Calculated properties

Q: What does r2SCAN meta-GGA give for SrSnTi2O6 [R3] (on the lattice of SrSnHf2O6)?
A: The K0 is 26 GPa.

Q: What does MACE-MPA-0 (machine-learned potential) give for orthorhombic RbCs3OCl2 [Immm, #71]?
A: The K0 is 15 GPa.

Task: estimate the r2SCAN meta-GGA result for tetragonal Ga4Ag3PdBa2 [P-4m2, #115].
Answer: K0 55 GPa

Task: estimate the r2SCAN meta-GGA result for cubic NiV3N [Pm-3m, #221] (using the V3PtN cell parameters) (remark: doubtful: the cells may be in different spin or electronic states, so their differences needn't come from the stated change).
Answer: K0 194 GPa